Simulation summary

AsIn4Sb3 (space group C2/m), (010)-oriented surface, 10.4 Å thin film by r²SCAN => density of states within about 0.2 eV of the Fermi energy 0.436 states/eV per atom
Sr2Ca4La (space group P3m1) by HSE => density of states within about 0.2 eV of the Fermi energy 1.101 states/eV per atom